Simulation summary

Task: estimate the r2SCAN result for BiPbPd<sub>6</sub> (P4/mmm, No. 123).
Answer: shear elastic modulus 42 GPa and Young modulus 115 GPa

Q: What does r2SCAN give for IrRh<sub>5</sub>Hf<sub>4</sub> (Cmmm, No. 65)?
A: The cell volume per atom is 16.6 Å³ per atom.